We ran r2SCAN+rVV10//rev-vdW-DF2 on CH3NHCH2* → CH3NHCH* + H* on Ir(111) (remark: the same calculation in rev-vdW-DF2 missed its lab check) and found that its activation energy (Ea) relative to the adsorbed reactant state is 0.39 eV.
We ran optB88-vdW//rev-vdW-DF2 on the elementary step SiHCH3* → CH3* + SiH* on Si-terminated IrSi(011) (b < a < c setting) (remark: the same calculation in rev-vdW-DF2 missed its lab check) and found that its activation energy (Ea) relative to the adsorbed reactant state is 0.91 eV.
When the PtSi(011) surface reaction cyclo[C(CH3)(SiCl2)CHCHCHCH]* → cyclo[C(CH3)(SiCl)CHCHCHCH]* + Cl* (silicon termination, unit cell with b < a < c) is calculated with RPBE//rev-vdW-DF2, the activation energy (Ea) relative to the adsorbed reactant state is 0.26 eV.
When the reaction Ru(tmm)(CO)3* → Ru(CO)3* + tmm* on Ru(0001) precovered with 7.5 H per nm² (1.59 nm² cell, tmm: trimethylenemethane) is calculated with rev-vdW-DF2 (remark: this method missed its lab check on clean surfaces' barriers; an adsorbed state may be short-lived; DFT didn't follow the whole path), the activation energy (Ea) relative to the adsorbed reactant state is 0.40 eV.
When dissociation of adsorbed Mo(cyclo[CCHCHCHCH]) into Mo* and cyclo[CCHCHCHCH]* on Mo(111) is calculated with RPBE//rev-vdW-DF2 (remark: the saddle has no imaginary mode on a rigid slab), the activation energy (Ea) relative to the adsorbed reactant state is 0.78 eV.
We ran r2SCAN+rVV10//rev-vdW-DF2 on splitting of chemisorbed SiClF3 into adsorbed SiF3 and a chlorine adatom on Si-terminated Mo3Si(110) (remark: the same calculation in rev-vdW-DF2 missed its lab check) and found that its activation energy (Ea) relative to the adsorbed reactant state is 0.36 eV and its TS energy vs. gas-phase reactant is 0.03 eV.
When H loss from adsorbed Mo(OH)Cl4 to give MoOCl4* and H* on β-Mo2N(001) with Mo/N termination is calculated with r2SCAN+rVV10//rev-vdW-DF2 (remark: the same calculation in rev-vdW-DF2 missed its lab check; may include the slab's own magnetism), the activation energy (Ea) relative to the adsorbed reactant state is 1.51 eV.
We ran r2SCAN+rVV10//rev-vdW-DF2 on Rh(C2H5)F5* → Rh(C2H4)F5* + H* on Rh(111) (remark: the same calculation in rev-vdW-DF2 missed its lab check; the energy of spin polarization is rev-vdW-DF2's; the slab's lower magnetic state isn't used; further bonds break past the saddle) and found that its activation energy (Ea) relative to the adsorbed reactant state is 0.86 eV.
When scission of SiCl2* into SiCl* and Cl* on the (100) face of the δ phase of Ni2Si terminated by Ni (axes b < a < c) is calculated with RPBE//rev-vdW-DF2, the activation energy (Ea) relative to the adsorbed reactant state is 0.09 eV and the TS energy vs. gas-phase reactant is -1.78 eV.
When bond scission in CH2CH* to give CH2* and CH* on NiSi(010) with a mixed Ni–Si termination (axis convention b < a < c) is calculated with r2SCAN+rVV10//rev-vdW-DF2 (remark: the same calculation in rev-vdW-DF2 missed its lab check; the surface itself rearranges; the barrier may be too low, as DFT didn't follow the whole path), the activation energy (Ea) relative to the adsorbed reactant state is 1.41 eV.
We ran rev-vdW-DF2 on AlCl2* dissociation to AlCl* + Cl* on the NiAl(110) surface exposing both Al and Ni (remark: this method missed its lab check; the saddle has no imaginary mode on a rigid slab) and found that its activation energy (Ea) relative to the adsorbed reactant state is 0.45 eV.
We ran RPBE//rev-vdW-DF2 on CH2CN* dissociation to CHCN* + H* on the TiN(100) surface exposing both N and Ti and found that its activation energy (Ea) relative to the adsorbed reactant state is 1.89 eV.
We ran optB88-vdW//rev-vdW-DF2 on the reaction CpH* → (Cp)* + H* on N-terminated ε-TaN(10-11) (remark: the same calculation in rev-vdW-DF2 missed its lab check) and found that its activation energy (Ea) relative to the adsorbed reactant state is 1.30 eV and its TS energy vs. gas-phase reactant is -1.33 eV.
We ran RPBE//rev-vdW-DF2 on the surface reaction SiI4(ad) → SiI3(ad) + I(ad) on the Si termination of tetragonal MoSi2(112) in the presence of preadsorbed Si (7.3 atoms per nm²) (1.24 nm² cell) (remark: the search may have missed a lower arrangement of the layer; the reactant is unbound in this method, so this means little) and found that its activation energy (Ea) relative to the adsorbed reactant state is 0.59 eV.
When Al/Rh-terminated RhAl(110): Al(Me-amd)(CH3)2* -> Al(CH3)2* + Me-amd* (Me-amd: N,N'-dimethylacetamidinate) is calculated with rev-vdW-DF2 (remark: this method missed its lab check; only an estimate, as no saddle converged), the activation energy (Ea) relative to the adsorbed reactant state is 0.14 eV and the TS energy vs. gas-phase reactant is -1.52 eV.
When SiH2* → SiH* + H* on Ni(111) is calculated with r2SCAN+rVV10//rev-vdW-DF2 (remark: the same calculation in rev-vdW-DF2 missed its lab check), the activation energy (Ea) relative to the adsorbed reactant state is 0.04 eV.
When TiCl* dissociation to Ti* and Cl* on the Al-terminated Al3Ti(110) surface is calculated with RPBE//rev-vdW-DF2, the activation energy (Ea) relative to the adsorbed reactant state is 1.11 eV.
We ran r2SCAN+rVV10//rev-vdW-DF2 on CH2CHCH* → CHCHCH* + H* on Co(0001) (remark: the same calculation in rev-vdW-DF2 missed its lab check) and found that its activation energy (Ea) relative to the adsorbed reactant state is 0.61 eV.
When the reaction Ti(N(CH3)2)2* → Ti(CH3NCH2)(N(CH3)2)* + H* on Si-terminated C49-TiSi2(021) (axes a < c < b) is calculated with optB88-vdW//rev-vdW-DF2 (remark: the same calculation in rev-vdW-DF2 missed its lab check; the barrier may be too low, as DFT didn't follow the whole path), the activation energy (Ea) relative to the adsorbed reactant state is 0.94 eV.
We ran rev-vdW-DF2 on the formation of ring-opened CH2CHCHCHCHCH* from cyclo[CH2CHCHCHCHCH]* on copper (111) (remark: this method missed its lab check) and found that its activation energy (Ea) relative to the adsorbed reactant state is 1.76 eV.
When HCHO* dissociation to HCO* + H* on the HfN(100) surface exposing both Hf and N is calculated with rev-vdW-DF2 (remark: this method missed its lab check; the program warned about an electronic state), the activation energy (Ea) relative to the adsorbed reactant state is 1.06 eV and the TS energy vs. gas-phase reactant is -1.31 eV.
We ran RPBE//rev-vdW-DF2 on the reaction SiH2* → SiH* + H* on Co/Si-terminated CoSi(100) precovered with 12.8 Si per nm² (1.17 nm² cell) (remark: the surface itself rearranges) and found that its activation energy (Ea) relative to the adsorbed reactant state is 0.86 eV and its ΔΔE_TS (covered − clean, each vs. gas phase) is 1.08 eV.
We ran optB88-vdW//rev-vdW-DF2 on the reaction Al(hfac)(CH3)2* → Al(CH3)2* + hfac* on Al-terminated θ-CuAl2(001) (hfac: hexafluoroacetylacetonate) (remark: the same calculation in rev-vdW-DF2 missed its lab check) and found that its activation energy (Ea) relative to the adsorbed reactant state is 0.82 eV and its TS energy vs. gas-phase reactant is -1.93 eV.